Calculated properties

When neutral V_C in Y8CN3 (R-3m, No. 166) (48-atom cell) is calculated with DFT-r2SCAN, the density of states within about 0.4 eV of the Fermi energy is 0.750 states/eV per atom.